DFT results

GaBiO₃ (R-3c)
functional: SevenNet-l3i5 (machine-learned potential)
remark: without LO-TO splitting
top zone-centre optical mode: 645 cm-1

marcasite-type OsP2 (Pnnm), -2% uniaxial strain along [100]
functional: r2SCAN meta-GGA
remark: without LO-TO splitting
top zone-centre optical mode: 543 cm-1